DFT results

| compound | space group | functional | remark | formation enthalpy [eV/atom] |
|---|---|---|---|---|
| BaAgF5 | P-1 | PBEsol | - | -2.31 |
| Cr3MoFe2 | Amm2 | SCAN+rVV10 | doubtful: it includes the strain energy of another functional's geometry | 0.18 |
| SrZnGa2 | Cmcm | PBEsol | - | -0.35 |
| Hf4CuZn | P4/mmm | TM | doubtful: it includes the strain energy of another functional's geometry | -0.16 |
| Co2InAg3Cu4 | Amm2 | PBEsol | - | 0.15 |
| Y2Sc3SiTe5 | C2/m | MACE-MPA-0 (machine-learned potential) | - | -1.21 |
| Fe2Co2SiGe | Pmn21 | HSE06 | - | -0.17 |
| AuAgS4 | P2/c | PBEsol | doubtful: it relaxed to a cell whose proportions differ from the given one's by over 8% | -0.05 |
| Zr2Ti2PdAu | I-4m2 | PBEsol | - | -0.40 |
| PdAg5Sn2 | P3m1 | PET-OMAD-S (machine-learned potential) | - | 0.02 |
| Ga3SiCP3 | Pm | PET-OMat-S (machine-learned potential) | - | -0.12 |
| Ba2NiGe | R3m | WC | doubtful: it includes the strain energy of another functional's geometry | -0.37 |
| Ni2AuCu | P4mm | r2SCAN | doubtful: it includes the strain energy of another functional's geometry | 0.08 |
| Y6GaAs2 | P-62m | PET-MAD-S 1.6 (machine-learned potential) | - | -0.90 |
| Li3Ag2Cu | Amm2 | PET-MAD-S 1.6 (machine-learned potential) | - | -0.07 |
| Au2Ag3In2 | C2/m | PET-MAD-S 1.6 (machine-learned potential) | - | -0.08 |